DFT results

Al2SiO5 (C2/c, #15) by RPBE (remark: doubtful: it includes the strain energy of another functional's geometry) -> energy relative to the P-1 structure 95.89 meV/atom